Simulation summary

Task: estimate the PET-OMAD-S (machine-learned potential) result for Mg3Hf2ZrIr3Al3 (Imm2).
Answer: polycrystalline transverse sound velocity 2.227 km s⁻¹ and Debye temperature (elastic) 293.6 K